Simulation summary

Fm-3m Ag(100) on P4/nmm LaOF(001) was studied in r2SCAN+rVV10 with HSE06 band edges (remark: this method failed a lab check: a barrier's change between two metals on one substrate), where its E<sub>c</sub> − E<sub>F</sub> at the interface equals 3.46 eV and its E<sub>F</sub> − E<sub>v</sub> at the interface equals 2.94 eV. Fm-3m HfO2(111) on Pnma SrCaSi(001) was studied in r2SCAN+rVV10 with HSE06 band edges, where its valence-band offset (HfO<sub>2</sub> minus SrCaSi) equals -4.27 eV and its conduction-band offset (HfO<sub>2</sub> minus SrCaSi) equals 0.323 eV. Within r2SCAN, Ti<sub>6</sub>Zn<sub>5</sub>In (#71) is found to have a formation energy of -0.26 eV per atom. Within r2SCAN+rVV10 with HSE06 band edges, BeTe(110) [F-43m]/SiO<sub>2</sub>(10-10) [P3<sub>2</sub>21] is found to have a valence-band offset (BeTe minus SiO<sub>2</sub>) of 4.19 eV and a conduction-band offset (BeTe minus SiO<sub>2</sub>) of -1.29 eV. Sr<sub>2</sub>ScO<sub>3</sub> (#71) was studied in r2SCAN, where its V/N equals 14.7 Å^3/atom. P63/mmc TaS2(0001) on P4mm PbTiO3(100) was studied in r2SCAN+rVV10 with HSE06 band edges (remark: this method failed a lab check: a barrier's change between two metals on one substrate), where its E<sub>c</sub> − E<sub>F</sub> at the interface equals 2.59 eV and its E<sub>F</sub> − E<sub>v</sub> at the interface equals 0.272 eV. Within r2SCAN+rVV10 with HSE06 band edges, SnO(001) [P4/nmm]/CdSe(100) [F-43m] is found to have a valence-band offset (SnO minus CdSe) of 0.694 eV and a conduction-band offset (SnO minus CdSe) of -0.454 eV. Within r2SCAN+rVV10, I41/amd Sn(110) on P6/mmm NbB2(10-11) is found to have a work of separation W<sub>sep</sub> of 1.61 J/m^2, a shortest nearest-neighbor distance across the interface of 2.37 Å and a Φ(Sn) − Φ(NbB<sub>2</sub>) of 0.138 eV. Within r2SCAN+rVV10, P63/mmc Zr(10-11) on F-43m InP(110) is found to have a shortest nearest-neighbor distance across the interface of 2.47 Å and an interfacial dipole of -0.954 eV. Within r2SCAN+rVV10, an Al(110) [Fm-3m]/LaYO<sub>3</sub>(100) [Pnma] stack, lattice match 2 (remark: this method failed a lab check: work of separation) is found to have a work of separation W<sub>sep</sub> of 1.32 J/m^2. P2/c GdTaO4(001) on Pnma CaTiO3(010) was studied in r2SCAN+rVV10 with HSE06 band edges (remark: 4f levels left out), where its valence-band offset (GdTaO<sub>4</sub> minus CaTiO<sub>3</sub>) equals -0.126 eV and its conduction-band offset (GdTaO<sub>4</sub> minus CaTiO<sub>3</sub>) equals 1.55 eV. CdS(11-20) [P6<sub>3</sub>mc]/Ag<sub>2</sub>BaSnS<sub>4</sub>(001) [I222] was studied in r2SCAN+rVV10 with HSE06 band edges, where its valence-band offset (CdS minus Ag<sub>2</sub>BaSnS<sub>4</sub>) equals -1.35 eV and its conduction-band offset (CdS minus Ag<sub>2</sub>BaSnS<sub>4</sub>) equals -0.477 eV. Within r2SCAN+rVV10 with HSE06 band edges, the 2D heterostructure MoTeS/MoTe<sub>2</sub> is found to have a conduction-band offset (MoTeS minus MoTe<sub>2</sub>) of -0.885 eV. Within r2SCAN+rVV10 with HSE06 band edges, rubidium hexachloroplatinate (111)/rubidium hexachlorostannate (111) is found to have a valence-band offset (Rb<sub>2</sub>PtCl<sub>6</sub> minus Rb<sub>2</sub>SnCl<sub>6</sub>) of 0.326 eV and a conduction-band offset (Rb<sub>2</sub>PtCl<sub>6</sub> minus Rb<sub>2</sub>SnCl<sub>6</sub>) of -0.434 eV. Ir(111) on a Sr-ended SrHfO<sub>3</sub>(101) (orthorhombic perovskite type) substrate was studied in r2SCAN+rVV10 with HSE06 band edges, where its E<sub>c</sub> − E<sub>F</sub> at the interface equals 3.34 eV. Within derived from HSE06 and from an estimate of the branch point (r2SCAN), wurtzite aluminum nitride (#186) is found to have a shifted charge neutrality level (CNL) relative to the CBM of -2.482 eV.